Computed values

the reaction MoOCl3* + Zn* → MoOCl2* + ZnCl* on Mo(110)
functional: RPBE//rev-vdW-DF2
remark: only an estimate, as no saddle converged
activation barrier from the separately adsorbed reactants: 0.62 eV

the reaction CH2C(O)CHC(C)O* + O* → CHC(O)CHC(C)O* + OH* on Rh(211)
functional: RPBE//rev-vdW-DF2
activation barrier from the separately adsorbed reactants: 2.00 eV

*Ir(CH2CHCH2)3 + *H → *Ir(CH2CHCH2)2 + *CH3CHCH2 on Ir(111)
functional: r²SCAN+rVV10//rev-vdW-DF2
remark: the same calculation in rev-vdW-DF2 missed its lab check; only an estimate, as no saddle converged
activation barrier from the separately adsorbed reactants: 0.87 eV

conversion of adsorbed RhCl(CO)2 and adsorbed AlH2 into adsorbed Rh(CO)2 and adsorbed AlH2Cl on Al/Rh-terminated RhAl(110)
functional: RPBE//rev-vdW-DF2
remark: the saddle is only one stage's, and another may be higher; DFT didn't follow the whole path; the saddle is mainly another motion than the bond's breaking
activation barrier from the separately adsorbed reactants: 0.14 eV

the reaction CH2CHCH2O* + O* → CHCHCH2O* + OH* on Co(0001)
functional: optB88-vdW//rev-vdW-DF2
remark: the same calculation in rev-vdW-DF2 missed its lab check
activation barrier from the separately adsorbed reactants: 1.27 eV

reaction Ru(Me-amd)2(CO)2* + H* → Ru(Me-amd)(CO)2* + HMe-amd* on Ru(10-15), HMe-amd: N,N'-dimethylacetamidine, Me-amd: N,N'-dimethylacetamidinate
functional: optB88-vdW//rev-vdW-DF2
remark: the same calculation in rev-vdW-DF2 missed its lab check; a lower path, on which other bonds change too, may exist; only an estimate, as no saddle converged; further bonds break past the saddle
activation barrier from the separately adsorbed reactants: 1.18 eV

reaction Ti(N(CH3)2)2(C2H5)Cl* + H* → Ti(N(CH3)2)2Cl* + C2H6* on Al-terminated Al3Ti(110)
functional: rev-vdW-DF2
remark: this method missed its lab check
activation barrier from the separately adsorbed reactants: 0.58 eV

step NiCl2* + H* → NiCl* + HCl* on the Ni-terminated δ-Ni2Si(100) surface (axis setting b < a < c)
functional: rev-vdW-DF2
remark: this method missed its lab check; the saddle has no imaginary mode on a rigid slab
activation barrier from the separately adsorbed reactants: 1.15 eV

reaction Co(acac)2* + H* → Co(acac)* + Hacac* on Co/Si-terminated CoSi(100), Hacac: acetylacetone (enol), acac: acetylacetonate
functional: rev-vdW-DF2
remark: this method missed its lab check; DFT didn't follow the whole path
activation barrier from the separately adsorbed reactants: 1.42 eV

conversion of adsorbed AlH(CH3)2Cl and adsorbed ScCl2 into adsorbed AlH(CH3)Cl and adsorbed Sc(CH3)Cl2 on Al/Sc-terminated Al3Sc(111)
functional: r²SCAN+rVV10//rev-vdW-DF2
remark: the same calculation in rev-vdW-DF2 missed its lab check; the saddle is only one stage's, and another may be higher; the barrier may be too low, as DFT didn't follow the whole path; DFT didn't follow the whole path
activation barrier from the separately adsorbed reactants: 0.39 eV

the reaction MoO2Cl2* + Si* → MoO2Cl* + SiCl* on Si-terminated Mo3Si(110)
functional: r²SCAN+rVV10//rev-vdW-DF2
remark: the same calculation in rev-vdW-DF2 missed its lab check; the barrier may be too low, as DFT didn't follow the whole path
activation barrier from the separately adsorbed reactants: 0.79 eV

reaction Cu(acac)2* + O* → Cu(acac)* + CH3C(O)2CHC(CH3)O* on Cu(111), acac: acetylacetonate
functional: optB88-vdW//rev-vdW-DF2
remark: the same calculation in rev-vdW-DF2 missed its lab check; the saddle is only one stage's, and another may be higher; DFT didn't follow the whole path
activation barrier from the separately adsorbed reactants: 0.85 eV

the reaction Ti(N(CH3)2)2Cl2* + H* → Ti(N(CH3)2)2Cl* + HCl* on Al-terminated γ-TiAl(110)
functional: optB88-vdW//rev-vdW-DF2
remark: the same calculation in rev-vdW-DF2 missed its lab check
activation barrier from the separately adsorbed reactants: 2.41 eV

surface reaction RuCl4(ads) + SiCl3(ads) → RuCl3(ads) + SiCl4(ads) on the Ru/Si-terminated (110) surface of CsCl-type RuSi
functional: optB88-vdW//rev-vdW-DF2
remark: the same calculation in rev-vdW-DF2 missed its lab check; the barrier may be too low, as DFT didn't follow the whole path; only an estimate, as no saddle converged
activation barrier from the separately adsorbed reactants: 1.34 eV

the reaction H2O* + I* → HI* + OH* on Si-terminated tetragonal MoSi2(112)
functional: rev-vdW-DF2
remark: this method missed its lab check; the top lies below the separated reactants or products
activation barrier from the separately adsorbed reactants: 0.35 eV

reaction TiCl4* + Si* → TiCl3* + SiCl* on Si-terminated C54-TiSi2(111)
functional: r²SCAN+rVV10//rev-vdW-DF2
remark: the same calculation in rev-vdW-DF2 missed its lab check; the surface itself rearranges
activation barrier from the separately adsorbed reactants: 0.55 eV